DFT results

We ran r²SCAN+rVV10 shifted to the HSE06 gap on C11H10O2 (P-1) and found that its E_onset (direct absorption, α = 1/μm) is 3.74 eV, its theoretical absorption edge offset above Eg is 0.11 eV, its E_onset (direct absorption, α = 10/μm) is 3.94 eV, its optical absorption coefficient for vertical transitions at a wavelength of 589 nm is 0.00 per μm and its η_max of an ideal 0.5 μm thick solar cell (direct transitions only) is 0.4 %.
When C14H10N2O (P2_1) is calculated with r²SCAN+rVV10 shifted to the HSE06 gap, the E_onset (direct absorption, α = 1/μm) is 2.97 eV, the theoretical absorption edge offset above Eg is 0.02 eV, the E_onset (direct absorption, α = 10/μm) is 2.98 eV, the optical absorption coefficient for vertical transitions at a wavelength of 589 nm is 0.00 per μm and the η_max of an ideal 0.5 μm thick solar cell (direct transitions only) is 4.9 %.
We ran r²SCAN+rVV10 shifted to the HSE06 gap on C20H16N14Ni (P-1) and found that its E_onset (direct absorption, α = 1/μm) is 4.32 eV, its theoretical absorption edge offset above Eg is 0.71 eV, its E_onset (direct absorption, α = 10/μm) is 5.42 eV, its optical absorption coefficient for vertical transitions at a wavelength of 589 nm is 0.00 per μm and its η_max of an ideal 0.5 μm thick solar cell (direct transitions only) is 0.2 %.
We ran r²SCAN+U shifted to the HSE06 gap on CsNiO2 (C2/c) and found that its E_onset (direct absorption, α = 1/μm) is 3.27 eV, its theoretical absorption edge offset above Eg is 0.02 eV, its E_onset (direct absorption, α = 10/μm) is 3.28 eV, its optical absorption coefficient for vertical transitions at a wavelength of 589 nm is 0.00 per μm and its η_max of an ideal 0.5 μm thick solar cell (direct transitions only) is 2.4 %.